DFT results

HSE06+SOC predicts that holes in the valence band of rhombohedral NiMgF₆ (No. 148) (remark: The holes are so heavy that they may hop rather than move in bands, which the calculation assumes) has a thermoelectric power at 900 K and a carrier density of 1e+18 cm⁻³ of 944 μV/K, a thermoelectric power at 900 K and a carrier density of 1e+19 cm⁻³ of 746 μV/K, a thermoelectric power at 900 K and a carrier density of 1e+20 cm⁻³ of 548 μV/K and a thermoelectric power at 900 K and a carrier density of 1e+21 cm⁻³ of 349 μV/K.
r²SCAN+rVV10 gives monoclinic GaMgAgTe₃ (No. 8) an Ag a-axis RMS displacement at 298 K of 0.175 Å, a √⟨u_b²⟩ of Ag at 298 K of 0.186 Å, an rms displacement of Ag along c at 298 K of 0.173 Å, a Mg a-axis RMS displacement at 298 K of 0.145 Å, a √⟨u_b²⟩ of Mg at 298 K of 0.148 Å and an rms displacement of Mg along c at 298 K of 0.140 Å.
r²SCAN gives monoclinic PtNiCo (No. 11) an electric field gradient Vzz at Pt of -5.94 ×10²¹ V/m² and a η of the EFG at Pt of 0.72.
r²SCAN predicts that the 197Au Mössbauer spectrum of LaMgAuAl2 (Imm2) has a QS(Au) of 1.42 mm/s, an electric field gradient Vzz at Au of 12.5 ×10²¹ V/m² and a η of the EFG at Au of 0.66.